Calculated properties

Task: estimate the r2SCAN result for SrRbCO3F (space group No. 187) (-1% biaxial strain in the (10-10) plane) (remark: without LO-TO splitting).
Answer: top zone-centre optical mode 1452 cm^-1

Q: What does r2SCAN give for MgHg2Zn3S6 (space group P3m1)?
A: The lowest Γ-point phonon frequency excluding acoustic modes (imaginary reported as negative) is 20.49 cm^-1.